DFT results

formula	space group	system	functional	remark	result
Ni₂Zr₆ON	C2/m	-	DFT-LDA	-	average DOS within approximately ±0.4 eV of the Fermi level 0.641 states/eV per atom
Al2In3N5	Imm2	-	PET-OMAD-S (machine-learned potential)	-	volume per atom 13.3 Å³/atom
W₅V₃	Im3̄m	+1.5% equibiaxial strain in (110), other strain components zero	HSE	-	average DOS within approximately ±0.2 eV of the Fermi level 0.550 states/eV per atom; E_strain 12.03 meV atom⁻¹; average in-plane stress (σxx + σyy)/2 (tensile > 0) 8.191 GPa
ordered In₀.₇₅Al₀.₂₅Sb₀.₇₅As₀.₂₅	Pmm2	-	GGA-PBEsol	-	Hill shear modulus 23.52 GPa; E_Hill 60.58 GPa; maximum phonon frequency at Γ (simulation cell) 308.6 cm-1; mixing enthalpy with respect to Pmm2 In₃AlAs₄ and Pmm2 In₃AlSb₄ 13.07 meV atom⁻¹; Poisson's ratio (Voigt–Reuss–Hill average) 0.288; empirical Vickers hardness estimate 3.551 GPa
CaInO6I	P312	-	B3LYP	-	calculated direct gap Eg,dir 4.317 eV; Hill shear modulus 45.48 GPa; E_Hill 117.0 GPa; second-order elastic constant C11 210.7 GPa; second-order elastic constant C12 102.8 GPa; second-order elastic constant C13 44.40 GPa
anhydrous cadmium sulfate	Cmcm	-	HSE	-	calculated direct gap Eg,dir 5.633 eV
Sc2Ga2AlN5	R3m	-	r2SCAN+rVV10	-	calculated VBM–CBM gap 2.86 eV
Gd₃Te₂Se	P3̄m1	-	GGA-PBEsol	not the ground state	calculated VBM–CBM gap 0.00 eV
MgBe2ZnS4	P-42m	+2% biaxial strain in the (001) plane	HSE	-	calculated VBM–CBM gap 4.20 eV
PbRhTa	F4̄3m	-	PET-OMat-S (machine-learned potential)	-	lowest zone-centre optic mode frequency (negative when imaginary) 133.1 cm-1
Hg₅CdS₂Se₄	P1	biaxially strained by -1% in the (001) plane	PET-MAD-S 1.6 (machine-learned potential)	without LO-TO splitting	highest-frequency Γ mode without LO–TO splitting 261 cm-1
ZnV₄C₂S	P6̄m2	-	r²SCAN	-	average DOS within approximately ±0.2 eV of the Fermi level 0.674 states/eV per atom